With r2SCAN+rVV10 shifted to the HSE06 gap, we obtain for scandium indium bromide (ScInBr4) [C2/m] a refractive index at 589 nm normal to the bc plane of 2.12, a real part of the refractive index for E ∥ b at 589 nm of 2.26 and an index of refraction for c-polarized light (589 nm) of 2.49.